When the reaction triazole* → triazole at a full inhibitor layer of 1,2,4-triazole (bound by triazole + OH* → C2H2N3* + H2O; 2.7 per nm²) on OH-terminated amorphous Al2O3 (7.2 OH nm⁻²) (supercell area of 1.11 nm²) is calculated with transition-state theory on HSE06-D3(BJ)//r2SCAN+rVV10 (remark: r2SCAN+rVV10 missed its lab check on layers' densities and losses; one patch of a glass that a learned potential made; the slab has a lower form), the Ea,des of the gaseous product at 250 °C (Arrhenius) is 1.20 eV and the 250 °C desorption rate constant of the gaseous product, as log10(k/s⁻¹) is 6.2.

We ran transition-state theory on rev-vdW-DF2//r2SCAN+rVV10 on the reaction [C4H7O2]* + MoCl5 → Cl* + [C4H7O2]MoCl4 at a full inhibitor layer of butanoic acid (bound by nPrCOOH + OH* → C4H7O2* + H2O; 3.4 per nm²) on OH-terminated amorphous SiO2 (4.1 OH nm⁻²) (1.45 nm² supercell, gas pressure 10 Pa) (remark: not checked against measurements; one patch of a glass that a learned potential made; the separated products may be too high; the slab has a lower form; with estimated vibrations) and found that its Ea,des of the gaseous product at 400 °C (Arrhenius) is 0.90 eV and its 400 °C desorption rate constant of the gaseous product, as log10(k/s⁻¹) is 12.6.

When the reaction Ru(dmbd)(CO)3 → Ru(dmbd)(CO)2* + CO (Ru(dmbd)(CO)3 = tricarbonyl(2,3-dimethylbutadiene)ruthenium) on β-Si3N4(0001) with 6.0 × 10¹⁴ cm⁻² OH and 6.0 × 10¹⁴ cm⁻² NH (1.50 nm² supercell, gas pressure 10 Pa) is calculated with transition-state theory on rev-vdW-DF2//r2SCAN+rVV10 (remark: not checked against measurements; the slab has a lower form; with estimated vibrations), the Ea,des of the gaseous product at 250 °C (Arrhenius) is 0.08 eV and the 250 °C desorption rate constant of the gaseous product, as log10(k/s⁻¹) is 12.4.

We ran transition-state theory on ωB97M-V//r2SCAN+rVV10 on the reaction Ru(tmm)(CO)3 → Ru(tmm)(CO)2* + CO (Ru(tmm)(CO)3 = tricarbonyl(trimethylenemethane)ruthenium) on AlN(0001) with three NH2 and one NH3 per four surface Al atoms (1.00 nm² supercell, gas pressure 10 Pa) (remark: not checked against measurements; the polar slab has an unscreened field) and found that its Ea,des of the gaseous product at 250 °C (Arrhenius) is 0.09 eV and its 250 °C desorption rate constant of the gaseous product, as log10(k/s⁻¹) is 12.7.

When the reaction C5H7O2* + H* → Hacac at a full inhibitor layer of acetylacetone (enol) (bound by Hacac + OH* → C5H7O2* + H2O; 2.8 per nm²) on Cu2O(100) with 5.6 bridging OH/nm² (model of native copper oxide) (supercell area of 1.43 nm²) is calculated with transition-state theory on optB88-vdW//r2SCAN+rVV10 (remark: r2SCAN+rVV10 missed its lab check on layers' densities and losses), the Ea,des of the gaseous product at 250 °C (Arrhenius) is 1.21 eV and the 250 °C desorption rate constant of the gaseous product, as log10(k/s⁻¹) is 6.8.

We ran transition-state theory on r2SCAN+rVV10 on the reaction C5H7O2* + NH3 → Hacac + NH2* at a full inhibitor layer of acetylacetone (enol) (bound by Hacac → C5H7O2* + ½ H2; 2.5 per nm²) on clean ruthenium (0001) surface (1.57 nm² supercell, gas pressure 10 Pa) (remark: this method missed its lab check on layers' densities and losses) and found that its Ea,des of the gaseous product at 250 °C (Arrhenius) is 1.22 eV, its log10 A (s⁻¹) for desorption of the gaseous product at 250 °C is 19.9 and its 250 °C desorption rate constant of the gaseous product, as log10(k/s⁻¹) is 8.2.

We ran transition-state theory on optB88-vdW//r2SCAN+rVV10 on the reaction C4H4N* + H2O → pyrrole + OH* at a full inhibitor layer of pyrrole (bound by pyrrole → C4H4N* + ½ H2; 4.0 per nm²) on clean copper (111) surface (1.48 nm² supercell, gas pressure 10 Pa) (remark: r2SCAN+rVV10 missed its lab check on layers' densities and losses; other bonds change too) and found that its Ea,des of the gaseous product at 250 °C (Arrhenius) is 0.90 eV and its 250 °C desorption rate constant of the gaseous product, as log10(k/s⁻¹) is 9.3.

We ran transition-state theory on ωB97M-V//r2SCAN+rVV10 on the reaction [C4H10O3P]H* + Ru(EtCp)2 → [C4H10O3P]Ru(EtCp)* + EtCpH (Ru(EtCp)2 = bis(ethylcyclopentadienyl)ruthenium) at a full inhibitor layer of butylphosphonic acid (bound by BuPO3H2 + OH* → PC4H10O3* + H2O; 3.3 per nm²) on OH-terminated amorphous HfO2 (6.7 OH nm⁻²) (1.19 nm² supercell, gas pressure 10 Pa) (remark: not checked against measurements; one patch of a glass that a learned potential made; with estimated vibrations) and found that its Ea,des of the gaseous product at 250 °C (Arrhenius) is 0.69 eV and its 250 °C desorption rate constant of the gaseous product, as log10(k/s⁻¹) is 12.1.

When the reaction O-H* + Hf(NO3)4 → O-Hf(NO3)3* + HNO3 on OH-terminated amorphous TiO2 (4.1 OH nm⁻²) (1.46 nm² supercell, gas pressure 10 Pa) is calculated with transition-state theory on ωB97M-V//r2SCAN+rVV10 (remark: not checked against measurements; one patch of a glass that a learned potential made), the Ea,des of the gaseous product at 250 °C (Arrhenius) is 0.86 eV and the 250 °C desorption rate constant of the gaseous product, as log10(k/s⁻¹) is 9.9.

When the reaction OH* + EtOH → OEt* + H2O (EtOH = ethanol) on amorphous Ta2O5 with 4.7 OH per nm² (1.27 nm² cell, gas at 10 Pa) is calculated with transition-state theory on ωB97M-V//r2SCAN+rVV10 (remark: not checked against measurements; one patch of a glass that a learned potential made; the slab has a lower form), the Ea,des of the gaseous product at 250 °C (Arrhenius) is 0.52 eV and the 250 °C desorption rate constant of the gaseous product, as log10(k/s⁻¹) is 10.7.